Crystal  Symmetry  Theory  Result
orthorhombic Fe2Pd6Ga  Fmmm  r²SCAN  Fe 3d PDOS at EF (states/eV/Fe atom) 0.78; Pd 4d PDOS at EF (states/eV/Pd atom) 0.26; Ga 4s PDOS at EF (states/eV/Ga atom) 0.069; Ga 4p PDOS at EF (states/eV/Ga atom) 0.31
orthorhombic Ti3PtC  Cmcm  r²SCAN  Ti 3d PDOS at EF (states/eV/Ti atom) 0.59; Pt 5d PDOS at EF (states/eV/Pt atom) 0.25; C 2p PDOS at EF (states/eV/C atom) 0.048
Hf2Si  P63/mmc  r²SCAN  Hf 5d PDOS at EF (states/eV/Hf atom) 0.31; Si 3p PDOS at EF (states/eV/Si atom) 0.065
orthorhombic Ti3Pt2Si3  Cmcm  r²SCAN  Ti 3d PDOS at EF (states/eV/Ti atom) 1.10; Pt 5d PDOS at EF (states/eV/Pt atom) 0.22; Si 3p PDOS at EF (states/eV/Si atom) 0.13
tetragonal La2Au4Al3Sn  P-4m2  r²SCAN  La 5d PDOS at EF (states/eV/La atom) 0.95; La 4f PDOS at EF (states/eV/La atom) 0.11; Au 5d PDOS at EF (states/eV/Au atom) 0.11; Al 3p PDOS at EF (states/eV/Al atom) 0.44; Sn 5s PDOS at EF (states/eV/Sn atom) 0.060; Sn 5p PDOS at EF (states/eV/Sn atom) 0.28
orthorhombic SrPdZn2Sn  Imm2  r²SCAN  Sr 4d PDOS at EF (states/eV/Sr atom) 0.49; Pd 4d PDOS at EF (states/eV/Pd atom) 0.23; Zn 3d PDOS at EF (states/eV/Zn atom) 0.009; Sn 5s PDOS at EF (states/eV/Sn atom) 0.041; Sn 5p PDOS at EF (states/eV/Sn atom) 0.56
monoclinic Cu3Au8Al2  C2/m  r²SCAN  Cu 3d PDOS at EF (states/eV/Cu atom) 0.14; Au 5d PDOS at EF (states/eV/Au atom) 0.098; Al 3p PDOS at EF (states/eV/Al atom) 0.57
rhombohedral CsCu2PtCl8  R-3  r2SCAN+U+rVV10  Cu 3d PDOS at EF (states/eV/Cu atom) 1.45; Pt 5d PDOS at EF (states/eV/Pt atom) 0.21; Cl 3p PDOS at EF (states/eV/Cl atom) 0.32
CaLa6Rh4  P1  r²SCAN  Ca 3d PDOS at EF (states/eV/Ca atom) 0.32; La 5d PDOS at EF (states/eV/La atom) 0.75; La 4f PDOS at EF (states/eV/La atom) 0.069; Rh 4d PDOS at EF (states/eV/Rh atom) 0.18
hexagonal U3MnSb5  P63/mcm  r²SCAN  U 6d PDOS at EF (states/eV/U atom) 0.18; U 5f PDOS at EF (states/eV/U atom) 0.88; Mn 3d PDOS at EF (states/eV/Mn atom) 0.14; Sb 5s PDOS at EF (states/eV/Sb atom) 0.016; Sb 5p PDOS at EF (states/eV/Sb atom) 0.25
Heusler ScCo2Ga  -  r²SCAN  Sc 3d PDOS at EF (states/eV/Sc atom) 0.31; Co 3d PDOS at EF (states/eV/Co atom) 0.47; Ga 4s PDOS at EF (states/eV/Ga atom) 0.019; Ga 4p PDOS at EF (states/eV/Ga atom) 0.26
tetragonal Cu8Si  I4/mmm  r²SCAN  Cu 3d PDOS at EF (states/eV/Cu atom) 0.099; Si 3p PDOS at EF (states/eV/Si atom) 0.49